Calculated properties

[r²SCAN] Hf6PtSn2 (#189): shear modulus = 64 GPa, Young's modulus = 165 GPa
[HSE] Ag3SbS4 (Pmn21): volume = 24.6 Å³/atom